First-principles data

| formula | space group | case | method | remark | result |
|---|---|---|---|---|---|
| rhombohedral Zr$_2$HfN | No. 166 | - | PET-OMat-S (machine-learned potential) | - | lowest zone-centre optic mode frequency (negative when imaginary) 55.92 1/cm |
| tetragonal Os$_2$GdSi$_2$ | No. 139 | - | HSE06 | - | net spin moment 1.45 μ_B/atom |
| rhombohedral Cr$_3$V$_3$Ge$_2$ | No. 155 | - | PBEsol | - | enthalpy of formation -0.34 eV per atom |
| Mg3Ta2TiOs6 | Cmmm | - | PET-MAD-S 1.6 (machine-learned potential) | - | G$_H$ 91.27 GPa; Hill Young's modulus E$_H$ 232.3 GPa; highest Γ-point phonon frequency of the simulation cell 350.7 1/cm; mixing energy relative to MgTaOs$_2$ and MgTiOs$_2$ in the P4/mmm structure -8.360 meV per atom; Poisson's ratio (Hill) 0.273; speed of sound (longitudinal, polycrystalline) 4.463 km s⁻¹ |
| monoclinic Mo$_4$W$_2$Ta | No. 8 | - | r2SCAN | - | mean atomic volume 16.0 Å³ per atom |
| cubic NiMn$_2$Cr | No. 225 | - | PBEsol | doubtful | K$_0$ 181 GPa |
| tetragonal Rb$_2$TeO$_2$F$_4$ (101) | No. 87 | 5.1 Å slab | r2SCAN+D4 | - | electron affinity 2.22 eV |
| KMgSbCl6 | P312 | - | HSE06 | doubtful | hole effective mass (harmonic mean over directions) 8.897 m0 |
| tetragonal Sn$_9$Y$_2$Mg | No. 123 | point defect Ti$_{\mathrm{Y}}$, 1 of 4 replaced | r2SCAN | - | electronic DOS in a window of about ±0.4 eV centered on the Fermi energy 0.492 states/eV per atom |
| C14 Cr$_2$Nb (10$\bar{1}$0) | - | 12.6 Å slab | r2SCAN | - | average nearest-neighbor distance 2.469 Å; slab thickness between the outermost nuclei 11.03 Å; shortest interatomic distance 2.187 Å |
| tetragonal AlFe$_5$Ti$_4$ | No. 123 | point defect V$_{\mathrm{Ti}}$[0] (14-fold site), calculated in a cell of 40 atoms | r2SCAN | doubtful: a label or description may not fit the structure that was computed | average displacement of first-nearest-neighbor atoms away from the defect site -0.027 Å |
| triclinic Ga$_6$InSb$_7$ | No. 1 | - | r2SCAN | - | a 4.381 Å; unit cell dimension b 9.785 Å; cell length c 10.73 Å |